| Compound | Space group | Case | Theory | Remark | Volume [Å³ per atom] |
|---|---|---|---|---|---|
| rhombohedral AlGaIn2S6 | R3, #146 | - | SevenNet-l3i5 (machine-learned potential) | - | 20.5 |
| hexagonal Pd2Co2SiGe | P-6m2, #187 | - | PET-OMat-S (machine-learned potential) | not the ground state | 13.2 |
| TiHf3C3N | R3m | - | MACE-MPA-0 (machine-learned potential) | - | 11.9 |
| orthorhombic ZnPbSeTe | Fmmm, #69 | P = 6 GPa | revPBE | - | 24.9 |